Simulation summary

1. monoclinic F2NaO2V (space group P2_1), Ti(V), substituted fraction x = 1/4: LDA+U total magnetic moment per cell 1 Bohr magnetons, highest spin magnetic moment among all atomic sites 0.777 Bohr magnetons
2. monoclinic CsSiTe3 (space group Cc), P(Si) (site 1 of 2), substituted fraction x = 1/8: DFT-LDA (remark: doubtful) total magnetic moment per cell 0.329 Bohr magnetons, highest spin magnetic moment among all atomic sites 0.113 Bohr magnetons
3. Ba4N2HBr (space group R-3m), neutral Ba vacancy (3-fold site), 32-atom cell: DFT (PBEsol) total magnetic moment per cell 2 Bohr magnetons, highest spin magnetic moment among all atomic sites 0.475 Bohr magnetons
4. monoclinic ordered Ga0.625Al0.375P (space group Cm), neutral Vac(Ga) (site 1 of 5), simulation box of 32 atoms: DFT-LDA (remark: doubtful: the moment doesn't fit the electron count, so bands are partly filled on this k-mesh) total magnetic moment per cell 0.776 Bohr magnetons, highest spin magnetic moment among all atomic sites 0.156 Bohr magnetons
5. AtHfN, O(N) in a sheet, substituted fraction x = 1/8: DFT-LDA (remark: doubtful) total magnetic moment per cell 0.333 Bohr magnetons, highest spin magnetic moment among all atomic sites 0.033 Bohr magnetons
6. trigonal BaO6OsTe (space group P312), neutral Ne(i), simulation box of 27 atoms: r2SCAN meta-GGA total magnetic moment per cell 5.998 Bohr magnetons, highest spin magnetic moment among all atomic sites 1.561 Bohr magnetons
7. Fr3IrF6 (space group Fm-3m), neutral Ir interstitial, 30-atom cell: r²SCAN+D3(BJ) total magnetic moment per cell 1 Bohr magnetons
8. monoclinic HfMgO7Ti2 (space group C2), neutral Vac(Ti), simulation box of 33 atoms: r2SCAN meta-GGA total magnetic moment per cell 4 Bohr magnetons, highest spin magnetic moment among all atomic sites 0.998 Bohr magnetons
9. monoclinic S3Zr (space group P2_1/m), Co(Zr), substituted fraction x = 1/8: optPBE-vdW total magnetic moment per cell 0.999 Bohr magnetons, highest spin magnetic moment among all atomic sites 0.518 Bohr magnetons
10. C-type O3Y2, Sn(Y) (site 1 of 2), substituted fraction x = 1/16: r2SCAN meta-GGA total magnetic moment per cell 1 Bohr magnetons, highest spin magnetic moment among all atomic sites 0.238 Bohr magnetons
11. L12 MnNi3 (space group Pm-3m), Mo(Ni), x_Mo = 16.7%: vdW-DF-cx (remark: doubtful) total magnetic moment per cell 6.538 Bohr magnetons, highest spin magnetic moment among all atomic sites 2.719 Bohr magnetons
12. LiTl2FeF6 (space group Fm-3m), neutral F vacancy, 40-atom cell: DFT (PBEsol) total magnetic moment per cell 19 Bohr magnetons, highest spin magnetic moment among all atomic sites 3.936 Bohr magnetons
13. monoclinic BrCClN2Sr2 (space group Cm), S(Cl), substituted fraction x = 1/6: TASK total magnetic moment per cell 0.999 Bohr magnetons, highest spin magnetic moment among all atomic sites 0.527 Bohr magnetons
14. tetragonal Ga2Te5 (space group I4/m), Co(Te) (4-fold site), substituted fraction x = 1/20: DFT (PBEsol) total magnetic moment per cell 1 Bohr magnetons, highest spin magnetic moment among all atomic sites 1.121 Bohr magnetons
15. rhombohedral As4GaIn6P3 (space group R3m), Si(As) (site 4 of 4), substituted fraction x = 1/16: DFT-LDA (remark: doubtful: the moment doesn't fit the electron count, so bands are partly filled on this k-mesh) total magnetic moment per cell 0.629 Bohr magnetons, highest spin magnetic moment among all atomic sites 0.176 Bohr magnetons
16. rhombohedral I6KScTl2 (space group R3), Te(I) (site 1 of 2), substituted fraction x = 1/18: r2SCAN meta-GGA total magnetic moment per cell 1 Bohr magnetons, highest spin magnetic moment among all atomic sites 0.438 Bohr magnetons
17. Rb2OsF2Cl4 (space group C2/m), neutral Rb vacancy, 36-atom cell: r²SCAN+D3(BJ) total magnetic moment per cell 9 Bohr magnetons, highest spin magnetic moment among all atomic sites 1.251 Bohr magnetons
18. monoclinic Br2ClInSr (space group P2_1/m), neutral Vac(Cl), simulation box of 30 atoms: r2SCAN meta-GGA total magnetic moment per cell 1 Bohr magnetons
19. orthorhombic ordered InP0.75As0.25 (space group I2_12_12_1), Ge(As), substituted fraction x = 1/4: GAM (remark: doubtful) total magnetic moment per cell 0.338 Bohr magnetons, highest spin magnetic moment among all atomic sites 0.070 Bohr magnetons
20. trigonal ordered Cd0.75Zn0.25S0.5Te0.5 (space group P3m1), neutral Vac(Cd) (site 3 of 3), simulation box of 32 atoms: BEEF-vdW (remark: doubtful) total magnetic moment per cell 0.213 Bohr magnetons, highest spin magnetic moment among all atomic sites 0.040 Bohr magnetons
21. orthorhombic K3NbO9Ta2 (space group Cmmm), neutral Vac(Ta), simulation box of 30 atoms: PBEsol+SOC total magnetic moment per cell 4.992 Bohr magnetons, highest spin magnetic moment among all atomic sites 0.834 Bohr magnetons, max. abs. orbital moment on a single atom 0.014 Bohr magnetons
22. WO3 (space group Pm-3m), Pt substituting for W, 25% Pt: PBEsol+SOC (remark: doubtful: the moment doesn't fit the electron count, so bands are partly filled on this k-mesh) total magnetic moment per cell 0.966 Bohr magnetons, highest spin magnetic moment among all atomic sites 0.152 Bohr magnetons, max. abs. orbital moment on a single atom 0.022 Bohr magnetons
23. stannite CdCu2Se4Sn (space group I-42m), Cr(Cu), substituted fraction x = 1/10: r²SCAN+rVV10 (remark: doubtful: the moment doesn't fit the electron count, so bands are partly filled on this k-mesh) total magnetic moment per cell 4.75 Bohr magnetons, highest spin magnetic moment among all atomic sites 3.882 Bohr magnetons
24. scheelite GeHfO4, vanadium substitutional on Ge, substituted fraction x = 1/4: r2SCAN meta-GGA total magnetic moment per cell 1 Bohr magnetons, highest spin magnetic moment among all atomic sites 0.800 Bohr magnetons
25. rhombohedral F3Na3O3W (space group R3), neutral Vac(Na) (site 2 of 3), simulation box of 30 atoms: DFT (PBEsol) total magnetic moment per cell 0.954 Bohr magnetons, highest spin magnetic moment among all atomic sites 0.152 Bohr magnetons
26. CdAl4P4Se (space group R3m), Sb substituting for Se, 1 in 4: DFT (PBEsol) (remark: doubtful: the moment doesn't fit the electron count, so bands are partly filled on this k-mesh) total magnetic moment per cell 0.556 Bohr magnetons, highest spin magnetic moment among all atomic sites 0.142 Bohr magnetons
27. MgMnTeO6 (space group P312), neutral Mn interstitial, 27-atom cell: DFT (PBEsol) (remark: not the ground state) total magnetic moment per cell 10 Bohr magnetons, highest spin magnetic moment among all atomic sites 2.325 Bohr magnetons
28. Tl2ZrF6 (space group P-3m1), Cd substituting for Tl, 1 in 6: DFT-LDA total magnetic moment per cell 0.999 Bohr magnetons, highest spin magnetic moment among all atomic sites 0.277 Bohr magnetons
29. monoclinic Na2SbScTe4 (space group P2/m), Ti(Sb), substituted fraction x = 1/4: r2SCAN meta-GGA total magnetic moment per cell 1 Bohr magnetons, highest spin magnetic moment among all atomic sites 0.977 Bohr magnetons
30. hexagonal AmCO5Rb (space group P6_3/mmc), W(Am), substituted fraction x = 1/6: HSE06 hybrid DFT total magnetic moment per cell 21 Bohr magnetons, highest spin magnetic moment among all atomic sites 3.783 Bohr magnetons
31. cubic perovskite O3SrTi, Ir(Sr), substituted fraction x = 1/8: AM05 (remark: doubtful: the cell's symmetry or starting geometry may have kept it from a lower structure) total magnetic moment per cell 3.001 Bohr magnetons, highest spin magnetic moment among all atomic sites 2.343 Bohr magnetons
32. tetragonal OPb (space group P4/nmm), Rh(Pb), substituted fraction x = 1/16: r²SCAN+rVV10 total magnetic moment per cell 1 Bohr magnetons, highest spin magnetic moment among all atomic sites 0.854 Bohr magnetons